We ran PBE+D3(BJ) on trigonal Bi3Te2Se (P3m1) (-1.5% [1-100] uniaxial strain) and found that its strain energy Es is 1.209 meV per atom and its uniaxial normal stress (compression negative) is -0.764 GPa.
When CdI2-type silicon disulfide (P-3m1) is calculated with optB88-vdW, the enthalpy of formation is -0.68 eV per atom. When SiS2 (Ibam) is measured, the formation enthalpy is -250.6 kJ/mol (298 K).